DFT-LDA predicts that Mg3SSe2 (#156) has a hole mass (harmonic mean over directions) of 0.525 m_e.
MS2 predicts that Sn3Ge3N8 (#166) has a hole mass (harmonic mean over directions) of 0.678 m_e.
r²SCAN+rVV10 gives ZrTiCo2Bi2 (P-4m2) (remark: doubtful) a hole mass (harmonic mean over directions) of 1.095 m_e.
r²SCAN+rVV10 predicts that ScAlO3 (#221) has a hole mass (harmonic mean over directions) of 0.653 m_e.